First-principles data

At the MS1 level, PdAl in P2₁3, #198 (+2% biaxial (001) strain at constant perpendicular cell length) shows a theoretical energy band gap of 0.00 eV.

According to BEEF-vdW, Ti₂AlC MAX phase in P6₃/mmc, #194 has a theoretical energy band gap of 0.00 eV. Experiment gives Ti2AlC (P63/mmc) a band gap of 0 eV (MAX phase, a metal, no gap).

According to WC, ScTi₂InC in P4/mmm, #123 has an atomic volume of 16.0 A^3/atom.

According to DFT (PBEsol), MgTe in F-43m (-1% uniaxial strain along [001]) has a lowest zone-center optical phonon frequency (negative if imaginary) of 237.7 cm^-1, a ⟨ε∞⟩ of 5.584, a zero-frequency electronic refractive index (directional average) of 2.363 and a Δn (ne − no) of -0.005.

At the PET-OMAD-S (machine-learned potential) level, Hg₂Al in P2₁/m, #11 (lattice fixed to that of Ag₂Al) shows a lowest zone-center optical phonon frequency (negative if imaginary) of 43.83 cm^-1.

At the BEEF-vdW level, SAt in P1̄, #2 (lattice fixed to that of SeAt) shows a lowest zone-center optical phonon frequency (negative if imaginary) of -91.59 cm^-1.

According to DFT (r2SCAN), InGa₃Al₂Sb₆ in C222, #21 has a formation energy per atom of -0.24 eV per atom.

At the hybrid DFT (HSE06) level, W4AlGe in I422 (on the lattice of Ta4AlGe) shows a theoretical energy band gap of 0.00 eV.